Relaxed structures from a DFT study of RuCp2 adsorbed on bare RuAl(110)

They can include metastable forms and reference structures, such as a clean host or a free molecule. Learned potentials proposed many of the starting structures, and made any amorphous part.

A slab (Al32C10H10Ru33), relaxed in r2SCAN+rVV10 with the first 32 atoms held:
85
Lattice="11.9071 0 0 -5.9535 8.4196 0 0 0 27" pbc="T T F"
Al 1.488 0 5
Al 4.465 0 5
Al 7.442 0 5
Al 10.419 0 5
Ru 0 2.105 5
Ru 2.977 2.105 5
Ru 5.954 2.105 5
Ru 8.93 2.105 5
Al -1.488 4.21 5
Al 1.488 4.21 5
Al 4.465 4.21 5
Al 7.442 4.21 5
Ru -2.977 6.315 5
Ru 0 6.315 5
Ru 2.977 6.315 5
Ru 5.954 6.315 5
Ru 0 0 7.105
Ru 2.977 0 7.105
Ru 5.954 0 7.105
Ru 8.93 0 7.105
Al -1.488 2.105 7.105
Al 1.488 2.105 7.105
Al 4.465 2.105 7.105
Al 7.442 2.105 7.105
Ru -2.977 4.21 7.105
Ru 0 4.21 7.105
Ru 2.977 4.21 7.105
Ru 5.954 4.21 7.105
Al -4.465 6.315 7.105
Al -1.488 6.315 7.105
Al 1.488 6.315 7.105
Al 4.465 6.315 7.105
Ru 5.976 6.303 9.15
Al 1.474 0.005 9.168
Al 4.488 0.027 9.204
Al 7.425 0.011 9.242
Al 10.434 0 9.188
Ru 0.012 2.11 9.18
Ru 2.964 2.121 9.218
Ru 5.955 2.126 9.199
Ru 8.928 2.081 9.209
Al -1.513 4.199 9.187
Al 1.499 4.216 9.247
Al 4.455 4.211 9.199
Al 7.473 4.2 9.226
Ru -2.978 6.332 9.172
Ru -0.015 6.304 9.196
Ru 2.964 6.32 9.196
Al 4.531 6.322 11.104
Ru 2.888 0.086 11.248
Al -1.47 2.079 11.24
Al 7.452 6.283 11.231
Al -1.574 6.454 11.233
Ru 0.046 0.019 11.304
Al 4.445 2.111 11.279
Al 7.463 2.096 11.277
Al 1.445 2.211 11.29
Ru 5.948 4.18 11.283
Ru -0.074 4.259 11.333
Al 1.447 6.377 11.26
Ru 5.917 0.006 11.357
Ru -2.919 4.2 11.352
Ru 3.038 8.356 11.424
Ru 3.03 4.315 11.495
C 4.06 5.578 13.104
C 4.03 7.131 13.082
Ru -0.139 5.792 13.23
H -3.118 4.508 13.399
C 2.661 7.53 13.368
C 2.737 5.13 13.478
H 4.952 5.119 13.542
H 4.878 7.624 13.566
C 1.863 6.314 13.788
H 8.42 0.019 13.932
C -2.227 4.936 13.9
H -2.733 7.123 13.989
H 2.602 4.228 14.07
C -2.083 6.314 14.294
H -1.019 3.141 14.435
C -1.188 4.203 14.529
H 1.715 6.396 14.872
C -1.018 6.406 15.223
C -0.437 5.107 15.337
H -0.679 7.31 15.704
H 0.402 4.835 15.96

A slab (Al32C10H10Ru33), relaxed in r2SCAN+rVV10 with the first 32 atoms held:
85
Lattice="11.9071 0 0 -5.9535 8.4196 0 0 0 27" pbc="T T F"
Al 1.488 0 5
Al 4.465 0 5
Al 7.442 0 5
Al 10.419 0 5
Ru 0 2.105 5
Ru 2.977 2.105 5
Ru 5.954 2.105 5
Ru 8.93 2.105 5
Al -1.488 4.21 5
Al 1.488 4.21 5
Al 4.465 4.21 5
Al 7.442 4.21 5
Ru -2.977 6.315 5
Ru 0 6.315 5
Ru 2.977 6.315 5
Ru 5.954 6.315 5
Ru 0 0 7.105
Ru 2.977 0 7.105
Ru 5.954 0 7.105
Ru 8.93 0 7.105
Al -1.488 2.105 7.105
Al 1.488 2.105 7.105
Al 4.465 2.105 7.105
Al 7.442 2.105 7.105
Ru -2.977 4.21 7.105
Ru 0 4.21 7.105
Ru 2.977 4.21 7.105
Ru 5.954 4.21 7.105
Al -4.465 6.315 7.105
Al -1.488 6.315 7.105
Al 1.488 6.315 7.105
Al 4.465 6.315 7.105
Al 4.461 0.01 9.176
Al 7.447 0.006 9.173
Al 10.436 0 9.215
Ru 0 2.101 9.249
Ru 2.98 2.103 9.192
Ru 5.947 2.107 9.178
Ru 8.921 2.115 9.189
Al 1.481 4.195 9.227
Al 4.441 4.213 9.199
Al 7.431 4.201 9.164
Ru -2.983 6.308 9.171
Ru 0.015 6.305 9.185
Ru 2.979 6.318 9.169
Ru 5.95 6.311 9.189
Al 1.499 0.007 9.251
Al -1.495 4.188 9.264
Al -1.468 6.299 11.095
Al -4.457 6.336 11.199
Al 1.474 6.288 11.235
Ru 5.961 0.086 11.254
Al 1.609 2.093 11.275
Al 7.445 2.099 11.256
Al 10.307 2.054 11.259
Al 4.456 2.171 11.259
Ru 5.96 4.208 11.253
Ru 2.974 4.26 11.325
Al 4.472 6.32 11.25
Ru 2.926 8.356 11.264
Ru 0.029 0.021 11.421
Ru 8.818 4.208 11.437
Ru -2.799 8.361 11.357
Ru -0.108 4.204 11.583
C -2.019 6.616 13.09
C -3.094 5.577 13.246
C -0.722 5.809 13.167
H 6.09 7.627 13.17
Ru 0.02 2.323 13.273
C -2.503 4.297 13.509
C -1.023 4.433 13.556
H 0.143 6.324 13.574
C 0.1 0.201 13.722
H -4.044 5.861 13.693
H -2.016 7.465 13.775
H 2.277 0.65 14.071
H 8.899 3.515 14.065
H 9.815 0.423 14.151
C 1.246 0.847 14.323
C 10.829 0.729 14.365
H -0.477 4.111 14.461
C -0.655 1.694 15.308
C 0.774 1.77 15.293
H -1.308 2.304 15.916
H 1.383 2.426 15.896

A slab (Al32C10H10Ru33), relaxed in rev-vdW-DF2 with the first 32 atoms held:
85
Lattice="11.9714 0 0 -5.9857 8.465 0 0 0 27.1458" pbc="T T F"
Al 1.496 0 5.027
Al 4.489 0 5.027
Al 7.482 0 5.027
Al 10.475 0 5.027
Ru 0 2.116 5.027
Ru 2.993 2.116 5.027
Ru 5.986 2.116 5.027
Ru 8.978 2.116 5.027
Al -1.496 4.233 5.027
Al 1.496 4.233 5.027
Al 4.489 4.233 5.027
Al 7.482 4.233 5.027
Ru -2.993 6.349 5.027
Ru 0 6.349 5.027
Ru 2.993 6.349 5.027
Ru 5.986 6.349 5.027
Ru 0 0 7.143
Ru 2.993 0 7.143
Ru 5.986 0 7.143
Ru 8.978 0 7.143
Al -1.496 2.116 7.143
Al 1.496 2.116 7.143
Al 4.489 2.116 7.143
Al 7.482 2.116 7.143
Ru -2.993 4.233 7.143
Ru 0 4.233 7.143
Ru 2.993 4.233 7.143
Ru 5.986 4.233 7.143
Al -4.489 6.349 7.143
Al -1.496 6.349 7.143
Al 1.496 6.349 7.143
Al 4.489 6.349 7.143
Al 1.487 0.006 9.204
Al 4.508 0.027 9.245
Ru 0.012 2.122 9.228
Ru 5.987 2.134 9.249
Al -1.523 4.217 9.229
Al 4.479 4.236 9.243
Ru -0.017 6.336 9.245
Ru 6.009 6.338 9.197
Ru -2.995 6.364 9.22
Ru 2.98 6.353 9.247
Al 4.498 8.463 9.236
Al 7.469 0.007 9.288
Ru 2.981 2.139 9.27
Ru 8.975 2.087 9.261
Al 1.509 4.24 9.292
Al 7.515 4.221 9.264
Al 4.564 6.362 11.184
Ru 0.063 0.026 11.327
Ru 2.899 0.094 11.293
Al 10.49 2.079 11.32
Ru 5.991 4.199 11.317
Al 7.49 6.318 11.31
Al 1.444 6.408 11.34
Al -1.599 6.499 11.308
Ru 5.941 0.012 11.391
Al 4.467 2.131 11.369
Al 7.507 2.098 11.36
Al 1.457 2.237 11.373
Ru -2.934 4.222 11.393
Ru -0.079 4.279 11.375
Ru 3.046 4.345 11.546
Ru 3.047 8.392 11.488
C 4.04 5.61 13.199
C 3.998 7.159 13.186
Ru -0.186 5.803 13.293
C 2.623 7.553 13.444
H -3.177 4.5 13.459
C 2.714 5.143 13.546
H 4.936 5.145 13.636
H 4.843 7.667 13.67
C 1.822 6.323 13.848
C -2.279 4.931 13.962
H 2.405 8.463 14.012
H 2.577 4.233 14.139
H -2.798 7.126 14.072
C -2.14 6.311 14.371
H -1.061 3.125 14.485
C -1.231 4.194 14.584
H 1.67 6.405 14.94
C -1.069 6.4 15.301
C -0.481 5.097 15.403
H -0.733 7.306 15.798
H 0.362 4.818 16.03

A slab (Al32C10H10Ru33), relaxed in vdW-DF2 with the first 32 atoms held:
85
Lattice="12.2309 0 0 -6.1155 8.6486 0 0 0 27.7344" pbc="T T F"
Al 1.528 0 5.136
Al 4.586 0 5.136
Al 7.644 0 5.136
Al 10.702 0 5.136
Ru 0 2.162 5.136
Ru 3.058 2.162 5.136
Ru 6.116 2.162 5.136
Ru 9.173 2.162 5.136
Al -1.529 4.324 5.136
Al 1.529 4.324 5.136
Al 4.586 4.324 5.136
Al 7.644 4.324 5.136
Ru -3.058 6.487 5.136
Ru 0 6.487 5.136
Ru 3.058 6.487 5.136
Ru 6.116 6.487 5.136
Ru 0 0 7.298
Ru 3.058 0 7.298
Ru 6.116 0 7.298
Ru 9.173 0 7.298
Al -1.528 2.162 7.298
Al 1.529 2.162 7.298
Al 4.586 2.162 7.298
Al 7.644 2.162 7.298
Ru -3.058 4.324 7.298
Ru 0 4.324 7.298
Ru 3.058 4.324 7.298
Ru 6.116 4.324 7.298
Al -4.586 6.487 7.298
Al -1.528 6.487 7.298
Al 1.529 6.487 7.298
Al 4.586 6.487 7.298
Al 1.535 0.009 9.396
Al 4.599 0.032 9.445
Ru 0.01 2.166 9.428
Ru 6.114 2.18 9.444
Al -1.542 4.306 9.422
Al 4.572 4.334 9.444
Al 7.677 4.314 9.439
Ru -3.051 6.499 9.423
Ru -0.023 6.477 9.443
Ru 6.138 6.48 9.397
Al 4.588 8.643 9.436
Al 7.634 0.006 9.489
Ru 9.171 2.123 9.455
Ru 3.047 2.202 9.465
Al 1.532 4.335 9.51
Ru 3.043 6.488 9.459
Al 4.669 6.498 11.435
Ru 0.082 0.03 11.546
Ru 6.146 4.278 11.543
Ru 6.069 0.027 11.631
Ru 2.964 0.092 11.551
Al 7.677 2.121 11.6
Al 10.718 2.115 11.564
Al 4.555 2.183 11.61
Al 1.499 2.304 11.606
Ru -3.018 4.297 11.577
Al 1.44 6.549 11.564
Al 7.66 6.45 11.55
Al -1.621 6.641 11.576
Ru -0.1 4.365 11.673
Ru 3.124 4.438 11.81
Ru 3.116 8.569 11.759
C 4.137 5.78 13.625
Ru -0.165 5.963 13.625
C 4.083 7.304 13.599
C 2.722 7.702 13.839
C 2.832 5.293 13.945
H -3.163 4.75 14.049
H 5.044 5.288 13.961
H 4.937 7.855 13.978
C 1.91 6.465 14.201
H 2.486 8.624 14.359
H 2.681 4.365 14.483
C -2.318 5.155 14.595
H -2.771 7.357 14.657
C -2.124 6.542 14.942
H -1.126 3.337 15.101
C -1.263 4.404 15.176
H 1.702 6.541 15.273
C -0.983 6.632 15.781
C -0.427 5.314 15.897
H -0.592 7.534 16.224
H 0.441 5.038 16.475
